At the r2SCAN+U level, O9Sr3TiV2 in C2 shows a C11 of 321 GPa, a C12 of 98.0 GPa, a C13 of 98.8 GPa, a C22 of 332 GPa, a C23 of 99.5 GPa and a C33 of 331 GPa.
At the r2SCAN level, Ca3Ga2Ge4 in C2/m shows a C11 of 76.0 GPa, a C12 of 47.9 GPa, a C13 of 28.7 GPa, a C22 of 129 GPa, a C23 of 21.3 GPa and a C33 of 109 GPa.